DFT results

* NbPt12Sc3 (space group P4/mmm): r²SCAN ε2^inter(3 eV) 29, ε2^inter(5 eV) 8.3
* Br7Mg2Tl3 (space group Cmmm): r2SCAN+rVV10 nearest-neighbour Mg–Br distance 2.56 angstrom, nearest-neighbour Tl–Br distance 3.47 angstrom
* Ag2Al3 (space group P1): r²SCAN Ag 4d PDOS per atom integrated over occupied states 9.7, band center ε_4d − EF of occupied Ag states -5.81 eV, Al 3p PDOS per atom integrated over occupied states 2.3, band center ε_3p − EF of occupied Al states -4.32 eV
* CaPd2Sb2 (space group P4/nmm): r²SCAN lightness (L*) 75, color coordinate a* 12, colour coordinate b* 24, chroma (C*ab) 26